{"formula": "Ba2PbF6", "sg": "Immm", "case": "(100) surface, 8.6 Å film", "xc": "N12", "EA [eV]": 1.18}
{"formula": "(112̄0) BiMgO₃ surface", "sg": "R3̄, #148", "case": "film thickness 8.4 Å", "xc": "PBEsol", "EA [eV]": 5.14}
{"formula": "Hf2S3Te", "sg": "C2/m", "case": "sheet, 1 layer", "xc": "r2SCAN+D3(BJ)", "EA [eV]": 4.97}
{"formula": "(100) BiCuTlCl₆ surface", "sg": "C2, #5", "case": "film thickness 3.5 Å", "xc": "r2SCAN+rVV10", "EA [eV]": 5.75}